We ran r2SCAN meta-GGA on the (001) monoclinic PdNiSi₂ surface (P2₁, #4) (13.9-Å-thick slab) (remark: doubtful: it includes the strain energy of another functional's geometry) and found that its surface energy γ is 0.63 J m-2.